Computed values

With ωB97M-V//ωB97X-D3(BJ), we obtain for gaseous SiCl3(dmp) (name: trichloro(3-dimethylaminopropyl)silane) a N 2p share of the orbital emptied by vertical ionization of 64 %, a H 1s share of the orbital emptied by vertical ionization of 19 %, a C 2p share of the orbital emptied by vertical ionization of 7 %, a N 2s share of the orbital emptied by vertical ionization of 4 % and a root-mean-square radius of the orbital emptied by vertical ionization of 1.6 Å.
Calculations on gaseous Y(NH2)3 (name: triamidoyttrium) with ωB97M-V//ωB97X-D3(BJ) yield a N 2p share of the orbital emptied by vertical ionization of 98 % and a root-mean-square radius of the orbital emptied by vertical ionization of 2.4 Å.